DFT results

Within LDA, Pb at the Mg position (next to 8 Pt and 4 Zn) in ordered Mg₀.₇₅Zn₀.₂₅Pt (C2/m) (1 in 12) (remark: doubtful: it includes the strain energy of another functional's geometry) is found to have a ΔE_sub of 2.19 eV.